DFT results

We ran r2SCAN+U on TiV3O9 (space group Cc) and found that its mean Bader basin volume (Ti) is 6.8 Å³, its mean Bader basin volume (V) is 8.1 Å³ and its mean Bader basin volume (O) is 17.5 Å³. We ran DFT (r2SCAN) on TaV2Rh (space group Ama2) and found that its mean Bader basin volume (Ta) is 15.5 Å³, its mean Bader basin volume (V) is 11.2 Å³ and its mean Bader basin volume (Rh) is 20.7 Å³. When NaInGe<sub>2</sub>O<sub>6</sub> pyroxene is calculated with DFT (r2SCAN), the mean Bader basin volume (Na) is 7.5 Å³, the mean Bader basin volume (In) is 12.0 Å³, the mean Bader basin volume (Ge) is 8.1 Å³ and the mean Bader basin volume (O) is 14.8 Å³. We ran DFT (r2SCAN) on Ni<sub>5</sub>AlB<sub>2</sub> (space group Immm) and found that its mean Bader basin volume (Ni) is 11.7 Å³, its mean Bader basin volume (Al) is 7.0 Å³ and its mean Bader basin volume (B) is 7.2 Å³. When NaSr<sub>3</sub>Sb<sub>2</sub>H (space group Immm) is calculated with r2SCAN+rVV10, the mean Bader basin volume (Na) is 9.9 Å³, the mean Bader basin volume (Sr) is 21.6 Å³, the mean Bader basin volume (Sb) is 57.7 Å³ and the mean Bader basin volume (H) is 14.6 Å³. We ran DFT (r2SCAN) on MnFe<sub>2</sub>CuN (space group P4/mmm) and found that its mean Bader basin volume (Mn) is 10.8 Å³, its mean Bader basin volume (Fe) is 11.1 Å³, its mean Bader basin volume (Cu) is 14.6 Å³ and its mean Bader basin volume (N) is 8.8 Å³. We ran DFT (r2SCAN) on Cs<sub>4</sub>Pb<sub>3</sub>F<sub>10</sub> (space group I4/mmm) and found that its mean Bader basin volume (Cs) is 37.8 Å³, its mean Bader basin volume (Pb) is 20.8 Å³ and its mean Bader basin volume (F) is 18.0 Å³. We ran r2SCAN+rVV10 on Cs<sub>2</sub>OsO<sub>2</sub>Cl<sub>4</sub> (space group I4/mmm) and found that its mean Bader basin volume (Cs) is 36.4 Å³, its mean Bader basin volume (Os) is 11.8 Å³, its mean Bader basin volume (O) is 18.9 Å³ and its mean Bader basin volume (Cl) is 30.0 Å³. When Sc2Zr2BiSb (space group I4mm) is calculated with DFT (r2SCAN), the mean Bader basin volume (Sc) is 13.5 Å³, the mean Bader basin volume (Zr) is 20.2 Å³, the mean Bader basin volume (Bi) is 37.9 Å³ and the mean Bader basin volume (Sb) is 36.7 Å³. We ran DFT (r2SCAN) on NiRhSn<sub>2</sub> (space group Pnnm) and found that its mean Bader basin volume (Ni) is 14.3 Å³, its mean Bader basin volume (Rh) is 19.3 Å³ and its mean Bader basin volume (Sn) is 19.6 Å³. When Y<sub>2</sub>CoGe<sub>2</sub> (space group C2/m) is calculated with DFT (r2SCAN), the mean Bader basin volume (Y) is 16.4 Å³, the mean Bader basin volume (Co) is 16.5 Å³ and the mean Bader basin volume (Ge) is 24.9 Å³. When Ti3NiO (space group Cmcm) is calculated with DFT (r2SCAN), the mean Bader basin volume (Ti) is 11.1 Å³, the mean Bader basin volume (Ni) is 19.9 Å³ and the mean Bader basin volume (O) is 9.9 Å³. When CsFe<sub>2</sub>PdCl<sub>8</sub> (space group C2/m) is calculated with r2SCAN+U+rVV10, the mean Bader basin volume (Cs) is 37.7 Å³, the mean Bader basin volume (Fe) is 11.1 Å³, the mean Bader basin volume (Pd) is 21.2 Å³ and the mean Bader basin volume (Cl) is 30.9 Å³. When La2Zn7Sn (space group P-4m2) is calculated with DFT (r2SCAN), the mean Bader basin volume (La) is 23.4 Å³, the mean Bader basin volume (Zn) is 18.4 Å³ and the mean Bader basin volume (Sn) is 25.9 Å³. We ran DFT (r2SCAN) on CaRh5As2 (space group Immm) and found that its mean Bader basin volume (Ca) is 13.2 Å³, its mean Bader basin volume (Rh) is 17.4 Å³ and its mean Bader basin volume (As) is 15.3 Å³. When CaMg5Cl12 (space group C2/m) is calculated with r2SCAN+rVV10, the mean Bader basin volume (Ca) is 12.5 Å³, the mean Bader basin volume (Mg) is 5.5 Å³ and the mean Bader basin volume (Cl) is 31.0 Å³.